DFT results

| Crystal | Space group | Theory | Remark | Energy of mixing ΔE_mix (reference states: MgO and ZnO, both in space group Fm-3m) [meV/atom] |
|---|---|---|---|---|
| tetragonal MgO2Zn | P4/mmm | DFT (LDA) | doubtful: it includes the strain energy of another functional's geometry | -8.842 |